Computed values

| Formula | Case | Method | Remark | log10(ν / s⁻¹) of the reaction out of the adsorbed state at 400 °C | log10(k/s⁻¹) from the adsorbed state at 400 °C |
|---|---|---|---|---|---|
| pristine TiN(100) | reaction [C2H5S]* + MoCl5 → Cl* + [C2H5S]MoCl4* at a full inhibitor layer of diethyl disulfide (bound by Et2S2 → 2 C2H5S*; 2.8 per nm²), surface cell area 1.78 nm², p = 10 Pa | transition-state theory on r2SCAN+rVV10 | not checked against measurements; from a constrained structure, not a true saddle; its electronic state is in doubt; the adsorbed precursor is ionized, so this holds only at about one per cell; the top may be a constrained point on the way into the layer; with estimated vibrations | 11.2 | 7.5 |